First-principles data

compound & symmetry & system & functional & work function Φ [eV] \\
\hline
HfCrB4 (010) surface & Cmmm & - & r2SCAN & 4.58 \\
Sn3Te (001) surface & P4/mmm & - & r2SCAN+rVV10 & 4.35 \\
Sc3N2 (01-18) surface & R-3m & - & r2SCAN & 2.58 \\
Y4Ga2O (011) surface & P21/m & - & PBEsol & 3.46 \\
Sc5OsZn4 (10-14) surface & R-3m & - & r2SCAN & 3.17 \\
Nb3Co (210) surface & Pm-3n & - & r2SCAN & 4.04 \\
La5Si3O (100) surface & I4/mcm & - & r2SCAN & 2.22 \\
SbTe5 (001) surface & P2/m & - & r2SCAN+rVV10 & 4.76 \\
Fe13Si2 (221) surface & P-1 & - & r2SCAN & 4.73 \\
YAgSb2 (113) surface & P4/nmm & - & r2SCAN & 4.21 \\
Cu8Si (100) surface & I4/mmm & - & r2SCAN & 4.73 \\
Sr4CdTl3 (114) surface & I4/mmm & - & r2SCAN+rVV10 & 2.98 \\
LiY6Ni2 & Immm & (100) surface & r2SCAN & 3.05 \\
Fe2Ni (021) surface & Cmcm & - & r2SCAN & 3.97 \\
BaZn3Al2 (20-21) surface & P6/mmm & - & r2SCAN+rVV10 & 3.15 \\
Gd3GaO & Pnma & (100) surface & r2SCAN & 2.86 \\